First-principles data

LAK on r2SCAN geometries gives a Zn atom (neighbours O at 1.82, 1.87 and 1.99 Å; nearest metal Zn at 2.90 Å; 2.66 Å from the defect) at interstitial H (charge +1; as a hydroxyl; nearest metals Zn at 2.3 Å, In at 2.6 Å, Ga at 2.6 Å, Zn at 2.7 Å and In at 3.0 Å) in non-crystalline InGaZnO4 formed by cooling at 270 kelvin per picosecond (remark: such values missed their lab check; a learned potential made the glass) a quadrupole coupling C_Q of ⁶⁷Zn of 52.8 MHz and a field-gradient asymmetry η of 0.66.